DFT results

HSE06 run on SnGe2SiO8 (space group Immm) finished: theoretical band-gap energy = 4.15 eV
r2SCAN+SOC run on Zr3BN (space group R-3), on the lattice of Zr3CN finished: DOS near EF (about ±0.2 eV) = 0.636 states/eV per atom
PET-OMat-S (machine-learned potential) run on WRh2Ni (space group I4/mmm) finished: wavenumber of the lowest-lying optical phonon at the Brillouin zone centre (negative if imaginary) = 137.7 cm^-1
r²SCAN run on Rb2ZnSiTe4 (space group I-42m) finished: me* = 0.39 m0